Calculated properties

crystal, system, method, remark, result
reaction Rh(MeCp)(chd)* → Rh(chd)* + (MeCp)* on Rh(211), "chd: 1,3-cyclohexadiene", RPBE//rev-vdW-DF2, "an adsorbate's ring lies on the surface, and has nearly left its metal; no saddle, as the path falls straight to the products", "activation energy along the proposed path, from the adsorbed reactant 0.03 eV"
bond scission in adsorbed SiBr3N(CH3)2 yielding SiBr2N(CH3)2* + Br* on the Si/Ti-terminated (131) plane of the C54 polymorph of TiSi2 (Miller indices for a < b < c), -, RPBE//rev-vdW-DF2, no saddle was found on the path, "activation energy along the proposed path, from the adsorbed reactant 0.37 eV; highest energy on the proposed pathway, relative to the vapor-phase reactant 0.33 eV"
reaction Zr(N(CH3)2)3(Cp)* → Zr(CH3NCH2)(N(CH3)2)2(Cp)* + H* on Si-terminated ZrSi2(021) (axes c < a < b), -, optB88-vdW//rev-vdW-DF2, the same calculation in rev-vdW-DF2 missed its lab check; no saddle was found on the path, "activation energy along the proposed path, from the adsorbed reactant 0.89 eV; highest energy on the proposed pathway, relative to the vapor-phase reactant -0.61 eV"
reaction Ni(CH3NC(CH3)NCH2)* → Ni* + CH3NC(CH3)NCH2* on Ni/Si-terminated NiSi(010) (axes b < a < c), -, r2SCAN+rVV10//rev-vdW-DF2, "the same calculation in rev-vdW-DF2 missed its lab check; the barrier may be far too high, as the top wasn't joined to the reactant; no saddle, as the path falls straight to the products", "activation energy along the proposed path, from the adsorbed reactant 0.40 eV"
"Al(C2H5)2I* → Al(C2H5)2* + I*, Al/Cu-terminated θ-CuAl2(101)", -, r2SCAN+rVV10//rev-vdW-DF2, the same calculation in rev-vdW-DF2 missed its lab check; a bond is so stretched that an adsorbate may be little more than its pieces; no saddle was found on the path; the top lies below the separated reactants or products, "activation energy along the proposed path, from the adsorbed reactant 0.00 eV"
cyclo[CH(SiH3)CHCHCHCH](a) → cyclo[CH(SiH2)CHCHCHCH](a) + H(a) step on a Mo5Si3(110) slab with Si termination, -, RPBE//rev-vdW-DF2, it probably has a faster way to split; no saddle was found on the path, "activation energy along the proposed path, from the adsorbed reactant 0.18 eV; highest energy on the proposed pathway, relative to the vapor-phase reactant -0.21 eV"
decomposition of adsorbed AlH(CH3)2 to adsorbed AlH(CH3) and CH3 over Al/Rh-terminated RhAl(110) with 15.8 preadsorbed rhodium atoms per square nanometer, 1.01 nm² cell, RPBE//rev-vdW-DF2, "a bond is so stretched that an adsorbate may be little more than its pieces; a pose with a barely broken bond is lower; an adsorbed state may be short-lived; it may split as it lands; the barrier may be far too high, as the top wasn't joined to the reactant; no saddle, as the path falls straight to the products", "activation energy along the proposed path, from the adsorbed reactant 0.34 eV"
the reaction AlI3* → AlI2* + I* on Al/Ni-terminated NiAl(110) precovered with 1.2 iPr-amd per nm², "1.64 nm² cell, iPr-amd: N,N'-diisopropylacetamidinate", optB88-vdW//rev-vdW-DF2, the same calculation in rev-vdW-DF2 missed its lab check on clean surfaces' barriers; a bond is so stretched that an adsorbate may be little more than its pieces; an adsorbed state may be short-lived; it may split as it lands; no saddle was found on the path; the top lies below the separated reactants or products, "activation energy along the proposed path, from the adsorbed reactant -0.10 eV"